Formula	Space group	Functional	Remark	Alloy formation enthalpy from the P42/nmc parent compounds ZrO2 and SnO2 [meV atom⁻¹]
SnZrO4	I41/a	SevenNet-0 (machine-learned potential)	doubtful: the cell and its end members may not have kept one structure	-21.31
Sn3ZrO8	I-42m	DFT (LDA)	doubtful: it includes the strain energy of another functional's geometry	-5.131
SnZr3O8	I-42m	DFT (r2SCAN)	doubtful: the cell and its end members may not have kept one structure	-10.97